Calculated properties

hexagonal Al0.67Sc0.33N (layered, basal planes fixed flat) with 12.5% Ca cation-site occupancy and a compensating N-site vacancy fraction of 4.17% (0 GPa, Al26Sc16Ca6N46 quasirandom supercell, single configuration) was studied in r2SCAN+rVV10 (remark: not checked against measurements), where its energy referenced to the wurtzite polymorph equals 44.9 meV per formula unit.
the reaction CH2CH(CH)O* → CH2CH(C)O* + H* on Rh(211) was studied in optB88-vdW//rev-vdW-DF2 (remark: not checked against measurements), where its energy change of the surface reaction, each species adsorbed on its own equals -0.36 eV.
near-interface V_O, SiO2 on Si-strained Si0.75Ge0.25(001) (0.9 Å into the Si0.75Ge0.25 from interface 1, total charge 0, reaction: Si-Si + HF → Si-F + H-Si) was studied in HISS (remark: one path at one site in one model; the reactants have a lower arrangement; not checked against measurements), where its E_IS − E(site⁰) − E(HF, gas) equals 0.12 eV.
Within RPBE, GaP (space group F-43m) is found to have a lattice parameter a of 5.555 Å. Measurements on GaP (F-43m) find a = 5.45 Å (zincblende, table headed low temperature).
the formation of MoN* and H* from Mo(NH)* on the Mo/N-terminated β-Mo2N(001) slab was studied in harmonic transition-state theory on optB88-vdW//rev-vdW-DF2 (remark: the same calculation in rev-vdW-DF2 missed its lab check on barriers; the program warned about an electronic state), where its log10 of the rate constant of the forward reaction in s⁻¹ at 200 °C equals 4.2, its log10 of the rate constant of the forward reaction in s⁻¹ at 300 °C equals 5.7 and its log10 of the rate constant of the forward reaction in s⁻¹ at 400 °C equals 6.8.
Within optB88-vdW//rev-vdW-DF2, the reaction TiBr4* + H* → TiBr3* + HBr* on Al-terminated Al3Ti(110) (remark: this method puts whole depositions too far uphill; the program warned about an electronic state) is found to have an energy change of the surface reaction, each species adsorbed on its own of 1.61 eV.
Within DFT (r2SCAN), P substituting for Ni at the Σ5 (210)[001] symmetric tilt grain boundary in fluorite NiSi2 (substituting for Ni 2.6 Å from the boundary plane, one solute atom per 1.30 nm²) (remark: not checked against measurements; a lower, rearranged form isn't counted) is found to have a solute binding energy relative to a substitutional site in bulk NiSi2, negative if bound of -0.81 eV.
The reaction Hf(NMe2)4 → Hf(NMe2)3* + NMe2* (dissociative adsorption) on Pt(111) surface, no adsorbates or surface termination groups (A = 1.07 nm² per surface cell) was studied in r2SCAN+rVV10 (remark: crowded by its periodic images; its electronic state is in doubt; the saddle covers only a later part of the step), where its Bader charge of the reacting Hf atom at the transition state equals 2.31 e and its Bader charge of the reacting N atom at the transition state equals -0.97 e.
the gas-phase reaction AlBr → Al + Br was studied in a collision-limit estimate on PBE0-D3(BJ) (remark: not checked against measurements), where its log10 of an upper bound on the high-pressure rate constant in s⁻¹ at 200 °C equals -32.5, its log10 of an upper bound on the high-pressure rate constant in s⁻¹ at 300 °C equals -24.2 and its log10 of an upper bound on the high-pressure rate constant in s⁻¹ at 400 °C equals -18.4.
Within TASK on r2SCAN geometries, Si3Ge (P-4m2) with P on 12.5% of the Ge sites (1.5×10²¹ cm⁻³) (ordered alloy, periodic array of neutral dopants, at the undoped r2SCAN lattice, no spin-orbit coupling) (remark: the same calculation in HSE06 missed its lab check) is found to have a calculated E_g(doped) − E_g(undoped), taken between host-like band edges of -0.047 eV.
a Si dangling bond (back-bonded to two Ge and one O) near the HfO2/SiO2/Si0.75Ge0.25(001) interface with Si0.75Ge0.25 strained to Si (0.4 Å into the Si0.75Ge0.25 from interface 4, the lower (001) face of Si0.75Ge0.25 against SiO2, total charge 0, reaction: Si-H + H′2 → Si-H′ + HH′) was studied in DFT (r2SCAN) (remark: one path at one site in one model; the same calculation in HSE06 missed its lab check), where its saddle-point energy measured from the neutral passivated site and a gas-phase H2 molecule at infinite separation equals 2.17 eV and its E_final − [E(isolated neutral passivated site) + E(H2, gas)] equals -0.17 eV.
AlN in the flat-layer P6_3/mmc-type hexagonal structure (planarity imposed), with Li on 16.7% and V on 16.7% of cation sites (0 GPa, Al32Li8V8N48 quasirandom supercell, single configuration) was studied in DFT-PBEsol (remark: not checked against measurements; a structure wasn't relaxed in its final electronic state; a structure has almost no gap, so the k-mesh may be too coarse; an electronic state is unsure; sensitive to the k-mesh or electronic state), where its energy referenced to the wurtzite polymorph equals 2.2 meV per formula unit.
The reaction NH3(g) → NH2* + H* (dissociative adsorption) at two bonded surface atoms (bare Ge and bare Ge) on otherwise hydrogen-terminated Ge(110) surface (A = 1.36 nm² per surface cell) was studied in HSE06-D3(BJ)//r2SCAN+rVV10 (remark: not checked against measurements), where its energy of adsorption before reaction, with negative values for bound states equals -1.22 eV and its energy of the product relative to the separated reactants equals -1.16 eV.
Within CCSD(T)//ωB97X-D3(BJ), the MoO2 + F⁺ + 2e⁻ channel in the electron ionization of gas-phase MoO2F (remark: not checked against measurements; some of this molecule's thresholds have a large triples correction) is found to have a thermochemical threshold at 0 K of 23.23 eV.
An oxygen interstitial in low quartz (SiO2) (lowest-energy configuration for each charge state) was studied in DFT (r2SCAN) (remark: not checked against measurements), where its Ω_rel at q = 0 equals 15.8 Å³, its slope of the defect formation energy versus biaxial strain in the (001) plane (tensile positive) for charge state 0 equals -36 meV/%, its dE_f/dε for uniaxial stress ∥ [100] (ε > 0 in tension, q = 0, min. over orientations) equals -16 meV/% and its dE_f/dε for uniaxial stress ∥ [100] (ε > 0 in tension, q = 0, max. over orientations) equals -13 meV/%.
Within LC-ωPBE-D3(BJ)/SMD//B3LYP-D4, the aqueous cleavage of the Sn-O bond of Sn(CH3)(OH)2-OSn(OH)2CH3 (a cluster model of a tin-oxo resist) by acetic acid (3 additional explicit waters, etchant concentration 1 mol/L, via initial coordination of the entering group to the metal) (remark: this method missed its lab check; rough, as its top isn't a saddle; the metal has fewer neighbors than in many solids, so may react far more easily than its film; the metal may hold too few waters; ωB97M-V's barriers on metals are below measured ones; forms with a further bridge, which can be much lower, were left out) is found to have a Gibbs free energy barrier at 25 °C (largest rise from the reactants or any preceding minimum) of 21.5 kJ/mol and a log₁₀(k_TST/s⁻¹) per bond (25 °C, [etchant] = 1 M) of 9.0.